Simulation summary

* Ba-Ag-In-Bi compound BaAgInBi$_{2}$ [I$\bar{4}$m2]: r²SCAN+rVV10 opaque-surface solar absorptance α$_{sol}$ 50 %, daylight transmittance of a 10 nm film 20 %, bandwidth of hyperbolic dispersion 0.00 eV, absorptive part ε$_{2}$ of the interband dielectric function averaged from 800 to 2500 nm 18
* Sb$_{4}$Te$_{2}$Se [R$\bar{3}$m]: r²SCAN+rVV10 opaque-surface solar absorptance α$_{sol}$ 38 %, daylight transmittance of a 10 nm film 8 %, bandwidth of hyperbolic dispersion 0.00 eV, absorptive part ε$_{2}$ of the interband dielectric function averaged from 800 to 2500 nm 24
* Ba2ZrO3 [Immm]: r²SCAN opaque-surface solar absorptance α$_{sol}$ 74 %, daylight transmittance of a 10 nm film 65 %, bandwidth of hyperbolic dispersion 0.00 eV, absorptive part ε$_{2}$ of the interband dielectric function averaged from 800 to 2500 nm 7.6
* Sc$_{2}$Ir$_{5}$AlB$_{2}$ (scandium iridium aluminum boride) [P4/mbm]: r²SCAN opaque-surface solar absorptance α$_{sol}$ 51 %, daylight transmittance of a 10 nm film 21 %, bandwidth of hyperbolic dispersion 0.00 eV, absorptive part ε$_{2}$ of the interband dielectric function averaged from 800 to 2500 nm 22
* GdI (gadolinium iodide) [R$\bar{3}$m]: r²SCAN+rVV10 opaque-surface solar absorptance α$_{sol}$ 71 %, daylight transmittance of a 10 nm film 51 %, bandwidth of hyperbolic dispersion 0.00 eV, absorptive part ε$_{2}$ of the interband dielectric function averaged from 800 to 2500 nm 5.1
* Ca$_{3}$AuAl$_{3}$Si$_{2}$ (calcium gold aluminum silicide) [P$\bar{6}$2m]: r²SCAN opaque-surface solar absorptance α$_{sol}$ 45 %, daylight transmittance of a 10 nm film 15 %, bandwidth of hyperbolic dispersion 0.00 eV, absorptive part ε$_{2}$ of the interband dielectric function averaged from 800 to 2500 nm 15
* BaPuN$_{2}$ (barium plutonium nitride) [P6$_{3}$/mmc]: r²SCAN opaque-surface solar absorptance α$_{sol}$ 69 %, daylight transmittance of a 10 nm film 57 %, bandwidth of hyperbolic dispersion 0.00 eV, absorptive part ε$_{2}$ of the interband dielectric function averaged from 800 to 2500 nm 5.8
* La$_{2}$Sc$_{2}$Si$_{2}$C [I4/mmm]: r²SCAN opaque-surface solar absorptance α$_{sol}$ 54 %, daylight transmittance of a 10 nm film 35 %, bandwidth of hyperbolic dispersion 0.00 eV, absorptive part ε$_{2}$ of the interband dielectric function averaged from 800 to 2500 nm 20
* TlCuZrTeS$_{2}$ [Cmcm]: r²SCAN+rVV10 opaque-surface solar absorptance α$_{sol}$ 65 %, daylight transmittance of a 10 nm film 38 %, bandwidth of hyperbolic dispersion 0.00 eV, absorptive part ε$_{2}$ of the interband dielectric function averaged from 800 to 2500 nm 1.6
* Heusler Li$_{2}$CaSn: r²SCAN opaque-surface solar absorptance α$_{sol}$ 58 %, daylight transmittance of a 10 nm film 27 %, absorptive part ε$_{2}$ of the interband dielectric function averaged from 800 to 2500 nm 8.0
* Cu$_{2}$HgGeTeSe$_{3}$ [Cm]: r²SCAN+rVV10 opaque-surface solar absorptance α$_{sol}$ 66 %, daylight transmittance of a 10 nm film 50 %, bandwidth of hyperbolic dispersion 0.00 eV, absorptive part ε$_{2}$ of the interband dielectric function averaged from 800 to 2500 nm 6.7
* Pb$_{6}$Se$_{5}$ (lead selenide) [C2/m]: r²SCAN+rVV10 opaque-surface solar absorptance α$_{sol}$ 52 %, daylight transmittance of a 10 nm film 22 %, bandwidth of hyperbolic dispersion 0.00 eV, absorptive part ε$_{2}$ of the interband dielectric function averaged from 800 to 2500 nm 23